NaHf<sub>3</sub>N<sub>4</sub> (sodium hafnium nitride) in #12 | r2SCAN meta-GGA | bulk elastic modulus: 217 GPa
Mn<sub>4</sub>Pt<sub>10</sub>ZnGe (manganese platinum zinc germanide) in #10 | r2SCAN meta-GGA | bulk elastic modulus: 205 GPa